{"compound": "clean (0001) surface of ruthenium", "system": "reaction Ru(tmm)(CO)3 → C7H5O3Ru* + H* (by C-H scission; Ru(tmm)(CO)3 = tricarbonyl(trimethylenemethane)ruthenium) at a full inhibitor layer of 3-hexyne (bound by hexyne → C6H9* + ½ H2; 3.2 per nm²), 1.57 nm² cell, gas at 10 Pa", "method": "transition-state theory on r2SCAN+rVV10", "remark": "not checked against measurements; assumes that the H is carried off; the inhibitors move aside, over an unknown barrier; with estimated vibrations", "log10 of the net rate per site in s⁻¹ at 150 °C, ignoring competing reactions": -17.8, "log10 of the net rate per site in s⁻¹ at 250 °C, ignoring competing reactions": -14.6, "log10 of the net rate per site in s⁻¹ at 350 °C, ignoring competing reactions": -12.4}
{"compound": "bare W(110)", "system": "reaction Mo(C6H6)2 → C12H11Mo* + H* (by C-H scission) at a full inhibitor layer of (dimethylamino)trimethylsilane (bound by SiMe3(NMe2) → SiC5H14N* + ½ H2; 2.0 per nm²), less one molecule per cell,, 1.48 nm² cell, gas at 10 Pa", "method": "transition-state theory on rev-vdW-DF2//r2SCAN+rVV10", "remark": "not checked against measurements; a structure isn't fully relaxed; assumes that the H is carried off; with estimated vibrations", "log10 of the net rate per site in s⁻¹ at 150 °C, ignoring competing reactions": 4.2, "log10 of the net rate per site in s⁻¹ at 250 °C, ignoring competing reactions": 4.2, "log10 of the net rate per site in s⁻¹ at 350 °C, ignoring competing reactions": 4.1}
{"compound": "amorphous SiO2 with 4.1 Si-CH3 groups/nm²", "system": "reaction HfCl4 → HfCl3* + Cl*, 1.45 nm² cell, gas at 10 Pa", "method": "transition-state theory on rev-vdW-DF2//r2SCAN+rVV10", "remark": "this method missed its lab check on sticking probabilities; an unconfirmed saddle; may include the release of crowding strain; one patch of a glass that a learned potential made; the slab may have a lower form; with estimated vibrations", "log10 of the net rate per site in s⁻¹ at 150 °C, ignoring competing reactions": -13.3, "log10 of the net rate per site in s⁻¹ at 250 °C, ignoring competing reactions": -10.7, "log10 of the net rate per site in s⁻¹ at 350 °C, ignoring competing reactions": -8.9, "log10 of the net rate per site in s⁻¹ at 450 °C, ignoring competing reactions": -7.6}
{"compound": "β-Si3N4(0001) with Cl and NH coverages of 6.0 and 6.0 nm⁻²", "system": "reaction Cl* + SiMe3(NMe2) → NMe2* + SiMe3Cl (SiMe3(NMe2) = (dimethylamino)trimethylsilane), 1.50 nm² cell, gas at 10 Pa", "method": "transition-state theory on rev-vdW-DF2//r2SCAN+rVV10", "remark": "this method missed its lab check on sticking probabilities; the saddle covers only part of the step", "log10 of the net rate per site in s⁻¹ at 150 °C, ignoring competing reactions": -43.3, "log10 of the net rate per site in s⁻¹ at 250 °C, ignoring competing reactions": -35.8, "log10 of the net rate per site in s⁻¹ at 350 °C, ignoring competing reactions": -30.8, "log10 of the net rate per site in s⁻¹ at 450 °C, ignoring competing reactions": -27.1}
{"compound": "clean (110) surface of molybdenum", "system": "reaction Ru(tmm)(CO)3 → Ru(tmm)(CO)2* + CO* (Ru(tmm)(CO)3 = tricarbonyl(trimethylenemethane)ruthenium) at a full inhibitor layer of butylphosphonic acid (bound by BuPO3H2 → PC4H10O3* + ½ H2; 5.9 per nm²), 1.54 nm² cell, gas at 10 Pa", "method": "transition-state theory on rev-vdW-DF2//r2SCAN+rVV10", "remark": "not checked against measurements; a surface atom is drawn up, over an unknown barrier; from a constrained structure, not a true saddle; its electronic state is in doubt; the final products' energy is unknown; the inhibitors move aside, over an unknown barrier; with estimated vibrations", "log10 of the net rate per site in s⁻¹ at 150 °C, ignoring competing reactions": -123.3, "log10 of the net rate per site in s⁻¹ at 250 °C, ignoring competing reactions": -100.3, "log10 of the net rate per site in s⁻¹ at 350 °C, ignoring competing reactions": -84.6}
{"compound": "bare Cu(111)", "system": "reaction [C4H9S]* + Hf(NMe2)4 → NMe2* + [C4H9S]Hf(NMe2)3 (Hf(NMe2)4 = tetrakis(dimethylamido)hafnium) at a full inhibitor layer of butanethiol (bound by BuSH → C4H9S* + ½ H2; 6.1 per nm²), less one molecule per cell,, 1.48 nm² cell, gas at 10 Pa", "method": "transition-state theory on optB88-vdW//r2SCAN+rVV10", "remark": "not checked against measurements; a surface atom is drawn up, over an unknown barrier; an inhibitor lifts off the surface, over an unknown barrier; from a constrained structure, not a true saddle; the final products' energy is unknown; with estimated vibrations", "log10 of the net rate per site in s⁻¹ at 150 °C, ignoring competing reactions": -30.8, "log10 of the net rate per site in s⁻¹ at 250 °C, ignoring competing reactions": -25.9, "log10 of the net rate per site in s⁻¹ at 350 °C, ignoring competing reactions": -22.6}
{"compound": "a-HfO2 slab with 6.7 surface OH per nm²", "system": "reaction SiMe(NMe2)3 → SiMe(NMe2)2* + NMe2* (SiMe(NMe2)3 = tris(dimethylamino)(methyl)silane), 1.19 nm² cell, gas at 10 Pa", "method": "transition-state theory on r2SCAN+rVV10", "remark": "this method missed its lab check on sticking probabilities; one patch of a glass that a learned potential made; other bonds change too; the product can fall back, so it assumes a further step that takes 1 s; with estimated vibrations", "log10 of the net rate per site in s⁻¹ at 150 °C, ignoring competing reactions": -9.1, "log10 of the net rate per site in s⁻¹ at 250 °C, ignoring competing reactions": -8.6, "log10 of the net rate per site in s⁻¹ at 350 °C, ignoring competing reactions": -9.8, "log10 of the net rate per site in s⁻¹ at 450 °C, ignoring competing reactions": -10.8}
{"compound": "NH2/OH/NH-terminated amorphous Si2N2O (1.7, 3.4 and 3.4 groups/nm², respectively)", "system": "reaction Mo(CO)6 → Mo(CO)5* + CO, 1.18 nm² cell, gas at 10 Pa", "method": "transition-state theory on optB88-vdW//r2SCAN+rVV10", "remark": "r2SCAN+rVV10 missed its lab check on sticking probabilities; its edge-sharing tetrahedra may be unusually reactive; one patch of a glass that a learned potential made; the slab has a lower form", "log10 of the net rate per site in s⁻¹ at 150 °C, ignoring competing reactions": -5.7, "log10 of the net rate per site in s⁻¹ at 250 °C, ignoring competing reactions": -4.6, "log10 of the net rate per site in s⁻¹ at 350 °C, ignoring competing reactions": -3.8, "log10 of the net rate per site in s⁻¹ at 450 °C, ignoring competing reactions": -3.2}
{"compound": "model native oxide of W: a-WO3, 4.1 OH nm⁻²", "system": "reaction O-H* + Ru(C6H6)(chd) → O-Ru(C6H6)(chd·H)* (Ru(C6H6)(chd) = (benzene)(1,3-cyclohexadiene)ruthenium), 1.46 nm² cell, gas at 10 Pa", "method": "transition-state theory on optB88-vdW//r2SCAN+rVV10", "remark": "r2SCAN+rVV10 missed its lab check on sticking probabilities; a lower path may exist; one patch of a glass that a learned potential made; the product can fall back, so it assumes a further step that takes 1 s; the saddle may be that of another motion", "log10 of the net rate per site in s⁻¹ at 150 °C, ignoring competing reactions": -1.2, "log10 of the net rate per site in s⁻¹ at 250 °C, ignoring competing reactions": -3.9, "log10 of the net rate per site in s⁻¹ at 350 °C, ignoring competing reactions": -5.8, "log10 of the net rate per site in s⁻¹ at 450 °C, ignoring competing reactions": -7.1}
{"compound": "bare TiN(100) surface", "system": "reaction [C2H3O2]* + Hf(NMe2)4 → NMe2* + [C2H3O2]Hf(NMe2)3* (Hf(NMe2)4 = tetrakis(dimethylamido)hafnium) at a full inhibitor layer of acetic acid (bound by AcOH → C2H3O2* + ½ H2; 5.6 per nm²), less one molecule per cell,, 1.78 nm² cell, gas at 10 Pa", "method": "transition-state theory on r2SCAN+rVV10", "remark": "not checked against measurements; its electronic state is in doubt; the product can fall back, so it assumes a further step that takes 1 s; with estimated vibrations", "log10 of the net rate per site in s⁻¹ at 150 °C, ignoring competing reactions": -13.7, "log10 of the net rate per site in s⁻¹ at 250 °C, ignoring competing reactions": -15.0, "log10 of the net rate per site in s⁻¹ at 350 °C, ignoring competing reactions": -15.9}
{"compound": "a-Ta2O5 slab with 4.7 surface OH per nm²", "system": "reaction Hf(NO3)4 → Hf(NO3)3* + NO3* (with one of the surface's OH pulled off it and onto the Hf), 1.27 nm² cell, gas at 10 Pa", "method": "transition-state theory on optB88-vdW//r2SCAN+rVV10", "remark": "r2SCAN+rVV10 missed its lab check on sticking probabilities; one patch of a glass that a learned potential made; the product can fall back, so it assumes a further step that takes 1 s; the slab has a lower form; with estimated vibrations", "log10 of the net rate per site in s⁻¹ at 150 °C, ignoring competing reactions": -5.8, "log10 of the net rate per site in s⁻¹ at 250 °C, ignoring competing reactions": -4.6, "log10 of the net rate per site in s⁻¹ at 350 °C, ignoring competing reactions": -3.8, "log10 of the net rate per site in s⁻¹ at 450 °C, ignoring competing reactions": -3.7}
{"compound": "amorphous Al2O3 with 7.2 OH per nm², carrying the product of MoF6 → MoF5* + F* (with one of the surface's O pulled off it and onto the Mo in the product's settled form, so that the unit has no bond to the surface)", "system": "reaction MoOF5* + H2 → MoHF5(OH)*, 1.11 nm² cell, gas at 10 Pa", "method": "transition-state theory on rev-vdW-DF2//r2SCAN+rVV10", "remark": "not checked against measurements; one patch of a glass that a learned potential made; the precursor's own reaction is doubtful; the product can fall back, so it assumes a further step that takes 1 s; the slab has a lower form; with estimated vibrations", "log10 of the net rate per site in s⁻¹ at 150 °C, ignoring competing reactions": -27.8, "log10 of the net rate per site in s⁻¹ at 250 °C, ignoring competing reactions": -24.7, "log10 of the net rate per site in s⁻¹ at 350 °C, ignoring competing reactions": -22.6, "log10 of the net rate per site in s⁻¹ at 450 °C, ignoring competing reactions": -21.1}
{"compound": "m-ZrO2(-111) hydroxylated with 4.5 bridging OH nm⁻²", "system": "reaction MoCl5 → MoCl4* + Cl* at a full inhibitor layer of bis(dimethylamino)dimethylsilane (bound by SiMe2(NMe2)2 + H* → SiC4H12N* + C2H7N; 2.3 per nm²), 1.33 nm² cell, gas at 10 Pa", "method": "transition-state theory on HSE06-D3(BJ)//r2SCAN+rVV10", "remark": "not checked against measurements; from a constrained structure, not a true saddle; the final products' energy is unknown; the reference layer relaxed to a lower form; with estimated vibrations", "log10 of the net rate per site in s⁻¹ at 250 °C, ignoring competing reactions": -32.6, "log10 of the net rate per site in s⁻¹ at 400 °C, ignoring competing reactions": -25.4, "log10 of the net rate per site in s⁻¹ at 550 °C, ignoring competing reactions": -20.8}
{"compound": "a-TiO2 slab with 4.1 surface OH per nm²", "system": "reaction O-H* + HfCl4 → O-HfCl3* + HCl at a full inhibitor layer of aniline (bound by aniline + OH* → C6H6N* + H2O; 2.7 per nm²), less one molecule per cell,, 1.46 nm² cell, gas at 10 Pa", "method": "transition-state theory on optB88-vdW//r2SCAN+rVV10", "remark": "not checked against measurements; one patch of a glass that a learned potential made; with estimated vibrations", "log10 of the net rate per site in s⁻¹ at 150 °C, ignoring competing reactions": 2.9, "log10 of the net rate per site in s⁻¹ at 250 °C, ignoring competing reactions": 4.1, "log10 of the net rate per site in s⁻¹ at 350 °C, ignoring competing reactions": 4.1}
{"compound": "pristine C54-TiSi2(001)", "system": "reaction Ru(tmm)(CO)3 → Ru(CO)3* + tmm* (Ru(tmm)(CO)3 = tricarbonyl(trimethylenemethane)ruthenium) at a full inhibitor layer of butanethiol (bound by BuSH → C4H9S* + H*; 5.1 per nm²), less one molecule per cell,, 1.57 nm² cell, gas at 10 Pa", "method": "transition-state theory on optB88-vdW//r2SCAN+rVV10", "remark": "not checked against measurements; from a constrained structure, not a true saddle; the final products' energy is unknown; the slab has a lower form; with estimated vibrations", "log10 of the net rate per site in s⁻¹ at 150 °C, ignoring competing reactions": -40.1, "log10 of the net rate per site in s⁻¹ at 250 °C, ignoring competing reactions": -32.9, "log10 of the net rate per site in s⁻¹ at 350 °C, ignoring competing reactions": -27.9}